Calculated properties

- two-step Ru(C₆H₆)(1,3-CHD) → HCOOH dosing sequence for thermal atomic layer deposition of Ru on the (101̄1) face of Ru, doses: 10 Pa for 2 s then 100 Pa for 10 s, with 5 s purges, chd: 1,3-cyclohexadiene: a mean-field microkinetic model on rev-vdW-DF2 (worse than guessing on published processes) (remark: this model missed its lab check; the model has no sink for the precursor's carbon, so any that stays limits growth; self-limited growth, with solid C favoured) net Ru loading per cycle at T = 300 °C 0.81 atoms/nm²
- thermal atomic layer deposition of RuSi from sequential pulses of RuH₂(PF₃)₄, SiHCl₃ and H₂ on the Ru/Si-terminated (110) surface of CsCl-type RuSi, doses: 10 Pa for 2 s then 100 Pa for 10 s then 100 Pa for 10 s, with 5 s purges: a mean-field microkinetic model on optB88-vdW//rev-vdW-DF2 (worse than guessing on published processes) (remark: this model missed its lab check; growth from the precursor alone may be false; unlimited, CVD-like growth from an endless supply of gas, off the film's composition, with solid RuP2 favoured; not yet steady) net Ru loading per cycle at T = 200 °C 0.88 atoms/nm², net Si loading per cycle at T = 200 °C 1.3 atoms/nm²